{"compound": "Cu2ZnSiSe4", "space_group": "I-42m", "method": "DFT-HSE06", "unit-cell parameter a [Å]": 5.544, "c-axis lattice parameter [Å]": 11.19, "mass density [g/cc]": 5.181, "average nearest-neighbor distance [Å]": 2.355, "average distance between Cu and its 4 nearest neighbours [Å]": 2.422, "expt.": "Cu2ZnSiSe4 (wurtz-stannite, Pmn21): density = 5.242 g/cm³ (300 K, X-ray)"}
{"compound": "NaZrAsO5", "space_group": "C2/c, #15", "method": "AM05", "computed direct band gap [eV]": 2.798}
{"compound": "Sc4Cu3Ag", "space_group": "Im-3m, #229", "method": "PET-OMAD-S (machine-learned potential)", "formation energy from the elements [eV/atom]": -0.26}
{"compound": "Cd3Zn4Se7", "space_group": "R3m, #160", "method": "Stillinger-Weber (force field)", "mean atomic volume [Å³ per atom]": 24.7}
{"compound": "Sn3PbS3Se", "space_group": "Cm, #8", "method": "PET-OMat-S (machine-learned potential)", "mean atomic volume [Å³ per atom]": 26.4}
{"compound": "GaAlBP3", "space_group": "Imm2, #44", "method": "revM06", "computed energy band gap [eV]": 2.87}
{"compound": "Ge2SnTe3S", "space_group": "Cm, #8", "method": "DFT (LDA)", "remark": "doubtful: it includes the strain energy of another functional's geometry", "mixing enthalpy with respect to C2/m Ge2SnTe4 and C2/m Ge2SnS4 [meV per atom]": 11.52}
{"compound": "MgY3Si2", "space_group": "P4/mmm, #123", "method": "DFT (LDA)", "DOS near EF (about ±0.4 eV) [states/eV per atom]": 0.907}
{"compound": "SrBeSbH", "space_group": "P3m1, #156", "method": "HISS+SOC", "mean atomic volume [Å³ per atom]": 19.0}
{"compound": "MgTiFe4", "space_group": "F-43m, #216", "method": "DFT (LDA)", "remark": "doubtful", "computed energy band gap [eV]": 0.00}
{"compound": "GaAl3PAs3", "space_group": "P3m1, #156", "method": "DFT-HSE06", "computed direct band gap [eV]": 2.169}
{"compound": "LuAuSi", "space_group": "P63mc, #186", "method": "DFT-PBEsol", "remark": "without LO-TO splitting", "maximum zone-center phonon frequency (no LO-TO splitting) [cm-1]": 299}